{"compound": "interstitial O in amorphous Ga-Zn-O with an Ga/Zn atomic ratio of 1/5", "method": "HSE06 (relaxed in HSE06)", "remark": "a learned potential made the glass; not checked against measurements; it may sooner change its charge at most sites; a lower hop is often missed", "standard deviation over sites of the lowest single-hop barrier (charge 0, the O-O bond passes to another pair of O) [eV]": 0.31}
{"compound": "interstitial O in amorphous In-Ga-Zn oxide (In:Ga:Zn = 3:1:1)", "method": "DFT (r2SCAN)", "remark": "a learned potential made the glass; not checked against measurements; it may sooner change its charge at most sites; a lower hop is often missed", "standard deviation over sites of the lowest single-hop barrier (charge -2, the spare oxide ion moves on) [eV]": 0.34, "standard deviation over sites of the lowest single-hop barrier (charge 0, the O-O bond passes to another pair of O) [eV]": 0.21}
{"compound": "H interstitial in 1:1:1 (In:Ga:Mg) amorphous In-Ga-Mg oxide", "method": "DD-PBE0", "remark": "a learned potential made the glass; not checked against measurements", "inter-site standard deviation of the lowest single-step proton migration barrier between O atoms, charge +1 [eV]": 0.30}
{"compound": "interstitial O in amorphous Ga-Zn-O with an Ga/Zn atomic ratio of 1/1", "method": "hybrid DFT (HSE06)", "remark": "a learned potential made the glass; not checked against measurements; it may sooner change its charge at most sites; a lower hop is often missed", "standard deviation over sites of the lowest single-hop barrier (charge 0, the O-O bond passes to another pair of O) [eV]": 0.18}
{"compound": "interstitial F in amorphous In-Ga-Zn oxide (In:Ga:Zn = 2:1:3)", "method": "DFT (r2SCAN)", "remark": "a learned potential made the glass; not checked against measurements; a lower hop is often missed; one hop doesn't show how mobile it is", "site-to-site σ of the lowest single-hop barrier, F moving in charge state -1 [eV]": 0.28}
{"compound": "an O vacancy holding one H in amorphous In-Sc oxide (In:Sc = 5:1)", "method": "DFT (r2SCAN)", "remark": "a learned potential made the glass; not checked against measurements; in r2SCAN it would probably ionise first at some sites", "standard deviation over sites of the lowest single-hop barrier, charge +1, from H on metal to a hydroxyl [eV]": 0.36}
{"compound": "F interstitial in 5:1:6 (In:Ga:Zn) amorphous In-Ga-Zn oxide", "method": "HSE06 (relaxed in HSE06)", "remark": "a learned potential made the glass; not checked against measurements; a lower hop is often missed; one hop doesn't show how mobile it is", "site-to-site σ of the lowest single-hop barrier, F moving in charge state -1 [eV]": 0.49}
{"compound": "O interstitial in 4:2:3 (In:Ga:Zn) amorphous In-Ga-Zn oxide", "method": "hybrid DFT (HSE06)", "remark": "a learned potential made the glass; not checked against measurements; it may sooner change its charge at most sites; a lower hop is often missed", "standard deviation over sites of the lowest single-hop barrier (charge 0, the O-O bond passes to another pair of O) [eV]": 0.23}
{"compound": "single H trapped at an O vacancy in amorphous In–Sn–O with an In:Sn cation ratio of 5:1", "method": "DFT (r2SCAN)", "remark": "a learned potential made the glass; not checked against measurements; in r2SCAN it would probably ionise first at some sites", "standard deviation over sites of the lowest single-hop barrier, charge +1, from H on metal to a hydroxyl [eV]": 0.38}
{"compound": "interstitial Cl in amorphous In-Zn oxide (In:Zn = 2:1)", "method": "HSE06 (relaxed in HSE06)", "remark": "a learned potential made the glass; not checked against measurements; a lower hop is often missed; one hop doesn't show how mobile it is", "site-to-site σ of the lowest single-hop barrier, Cl moving in charge state -1 [eV]": 0.85}
{"compound": "interstitial H in amorphous In-La-O with an In/La atomic ratio of 5/1", "method": "HISS", "remark": "a learned potential made the glass; not checked against measurements", "inter-site standard deviation of the lowest single-step proton migration barrier between O atoms, charge +1 [eV]": 0.35, "standard deviation among sites of the lowest barrier to a single H jump between cations, q = -1 [eV]": 0.23}
{"compound": "O at an interstitial site in low-density amorphous InGaZnO₄, ρ = 5.24 g cm⁻³", "method": "hybrid DFT (HSE06)", "remark": "a learned potential made the glass; not checked against measurements; it may sooner change its charge at some sites; a lower hop is often missed; the sites that gave a value needn't be typical", "standard deviation over sites of the lowest single-hop barrier (charge -2, the spare oxide ion moves on) [eV]": 0.41}